Q: What does rev-vdW-DF2//r²SCAN+rVV10 give for bis(ethylcyclopentadienyl)ruthenium adsorbed on a full inhibitor layer of butanethiol (bound by BuSH → C4H9S* + H*; 4.4 per nm²) on clean NiSi(010) facet (space group No. 62 in the Pnma setting, shortest lattice vector b) (cell footprint 1.13 nm²) (remark: not checked against measurements; the slab has a lower form)?
A: The adsorption energy of the intact molecule, negative when bound is -0.70 eV.

Task: estimate the transition-state theory on rev-vdW-DF2//r²SCAN+rVV10 result for the reaction [C4H9S]* + Hf(NO3)4 → NO3* + [C4H9S]Hf(NO3)3 at a full inhibitor layer of butanethiol (bound by BuSH → C4H9S* + ½ H2; 5.7 per nm²), less one molecule per cell, on bare Ru(0001) (1.57 nm² cell, gas at 10 Pa) (remark: not checked against measurements; from a constrained structure, not a true saddle; the adsorbed precursor is ionized, so this holds only at about one per cell; the top may be a constrained point on the way into the layer; with estimated vibrations).
Answer: lg(k/s⁻¹) for the reaction starting from the adsorbed state, 250 °C -0.2

Task: estimate the transition-state theory on HSE06-D3(BJ)//r²SCAN+rVV10 result for the reaction Ru(dmpd)* + H2 → RuH* + Hdmpd on amorphous Si3N4 with 4.3 NH2 and 4.3 NH per nm², carrying the product of N-H* + Ru(dmpd)2 → N-Ru(dmpd)* + Hdmpd (10 Pa gas pressure, 1.16 nm² cell) (remark: not checked against measurements; a spin crossing wasn't calculated; its edge-sharing tetrahedra may be unusually reactive; one patch of a glass that a learned potential made; the precursor's own reaction is doubtful; the saddle covers only part of the step; the slab has a lower form).
Answer: Arrhenius activation energy referenced to the adsorbed state at 250 °C 0.81 eV, lg(k/s⁻¹) for the reaction starting from the adsorbed state, 250 °C 5.8, log k_b (base 10, backward reaction, s⁻¹) at 250 °C 10.9 and lg(r_f / s⁻¹) per site, reverse reaction excluded, T = 250 °C -3.6

Task: estimate the rev-vdW-DF2//r²SCAN+rVV10 result for the reaction Si3H8 → SiH(SiH3)2* + H* (with one of the surface's OH pulled off it and onto the Si in the product's settled form, so that the unit has no bond to the surface) on amorphous Al2O3 with 7.2 OH per nm² (1.11 nm² cell) (remark: not checked against measurements; a product has no bond to the surface, and might desorb; one patch of a glass that a learned potential made; the slab has a lower form).
Answer: reaction energy from the separated reactants to the adsorbed products, with the surface annealed -0.18 eV